* ZrMnBa2S6 (space group No. 14): r2SCAN mean Bader basin volume (Ba) 25.5 Å³, mean Bader basin volume (Mn) 9.3 Å³, mean Bader basin volume (Zr) 12.4 Å³, mean Bader basin volume (S) 26.4 Å³